DFT results

formula  system  functional  net spin on all the Ga atoms [electrons]  net spin on all the O atoms [electrons]  net spin on all the Sn atoms [electrons]
rutile tin dioxide  Ga_Sn–V_O complex, Q = +2, S = 1/2, point group ~Cs  r2SCAN on HSE06 geometries  -0.01  1.03  -0.02